At the MS1 level, Ru substituting for Fe (13-fold site) in Fe5Al8 [I-43m] (1 in 10) shows a D(E) averaged from about 0.4 eV below to about 0.4 eV above E$_F$ of 0.345 states/eV per atom, a spin polarisation of the electronic states near the Fermi level of -34.56 %, a total spin magnetic moment of the cell of 16 Bohr magnetons and a max. atomic spin moment m$_s$ of 2.355 Bohr magnetons.
At the MACE-MPA-0 (machine-learned potential) level, the Pt$_5$Pd$_3$(110) surface [P4/mmm] (7.8 Å film) shows a surface formation energy of 1.9 J/m^2.